Computed values

Within GAM, Tl at the Hg position (TlHg) (site 1 of 3) in tetragonal Cd2Hg5Te7 (space group I-4m2, No. 119) (1 in every 10 substituted) (remark: doubtful: it includes the strain energy of another functional's geometry) is found to have a substitution energy of 0.02 eV.

orthorhombic VW2GeSi5 (space group Fmm2, No. 42) was studied in PBEsol, where its volume equals 13.4 Å³/atom.

Within vdW-DF-C09, the (110) tetragonal Sc4ZrZn surface (space group P4/mmm, No. 123) (film thickness 6.8 Å) is found to have a work function of 2.63 eV.

triclinic SrCuAuSn2 (space group P1, No. 1) was studied in MVS, where its density of states within about 0.4 eV of the Fermi level equals 0.357 states/eV per atom.

Within r2SCAN, As at the Sn position (AsSn) (5-fold site) in triclinic Ba3Au8Sn3 (space group P-1, No. 2) (1 in every 6 substituted) is found to have a density of states within about 0.4 eV of the Fermi level of 0.388 states/eV per atom.

The neutral Hf self-interstitial (Hf_{i}) in hexagonal BaHfAs2 (space group P6_3/mmc, No. 194) (calculated in a cell of 32 atoms) was studied in r2SCAN+D3(BJ)+SOC, where its density of states within about 0.4 eV of the Fermi level equals 0.275 states/eV per atom.

A two-dimensional (2D) nanosheet of MnAs2F12 was studied in HSE06, where its calculated widest gap near the Fermi level equals 4.817 eV, its calculated gap between filled and empty levels equals 4.817 eV and its largest spin moment on one atom equals 4.467 μB.

the (100) orthorhombic Pd6CuAl2 surface (space group Fmmm, No. 69) (film thickness 6.0 Å) was studied in HSE12s, where its calculated band gap equals 0.00 eV.

Within r2SCAN, the (100) tetragonal BaPt2Al2 surface (space group I4/mmm, No. 139) (film thickness 8.5 Å) is found to have a work function of 3.35 eV.

trigonal Ba2NiPtO6 (space group P3m1, No. 156) was studied in r2SCAN (remark: doubtful), where its formation energy equals -1.86 eV/atom.

Within r2SCAN, orthorhombic Cu2GeTe3 (space group Imm2, No. 44) is found to have a formation energy of -0.12 eV/atom. When Cu2GeTe3 (phase not stated) is measured, the formation enthalpy is -92 kJ/mol (298 K, EMF).

Within SOGGA, a neutral F interstitial defect (F_{i}) in monoclinic MgCd2Zn3S6 (space group Cm, No. 8) (36-atom host supercell, chemical potentials taken from the elemental phases) (remark: doubtful: it includes the strain energy of another functional's geometry) is found to have a formation energy of -2.07 eV.

Within HSE06, a neutral Mn vacancy (VMn) in monoclinic Na3Mn2SbO6 (space group C2/m, No. 12) (calculated in a cell of 48 atoms) is found to have a calculated widest gap near the Fermi level of 2.212 eV, a calculated gap between filled and empty levels of 2.212 eV, a net spin moment of the cell of 3 μB and a largest spin moment on one atom of 4.439 μB.

Within vdW-DF, the (110) orthorhombic MnFe3PtPd surface (space group Pmm2, No. 25) (film thickness 6.4 Å) is found to have a density of states within about 0.2 eV of the Fermi level of 0.878 states/eV per atom, a spin polarisation near the Fermi level of -63.11 % and a largest spin moment on one atom of 3.890 μB.

Within r2SCAN, neutral antisite P on the Sb sublattice (PSb) in trigonal In3PSb2 (space group P-3m1, No. 164) (calculated in a cell of 24 atoms) is found to have a mean outward shift of the defect site's first shell of neighbours of -0.251 Å and a largest shift of a host atom of 0.284 Å.

Within OFR2, tetragonal BaMg2LaCo (space group P4/mmm, No. 123) is found to have a density of states within about 0.4 eV of the Fermi level of 0.732 states/eV per atom.